Calculated properties

Nb8Fe2PdSb4 (C2) by rev-vdW-DF2 → N(E) within ~0.4 eV of E_F 0.801 states/eV per atom